| formula | space group | theory | result |
|---|---|---|---|
| GaIrCa2N | P4/mmm, no. 123 | HSE12+SOC | density of states within about 0.2 eV of the Fermi energy 0.388 states/eV per atom |
| AgRbTe | P-6m2, no. 187 | vdW-DF3-opt2 | mean atomic volume 34.1 Å^3/atom |